DFT results

AuPdSn₈ [C222], P = 2 GPa by DFT (PBE) -> lattice constant a 6.553 Å, lattice constant b 11.66 Å, lattice constant c 6.486 Å, density 8.399 g/cm³, mean distance to the nearest neighbour 2.820 Å, shortest distance from Au to its first shell of neighbours 2.882 Å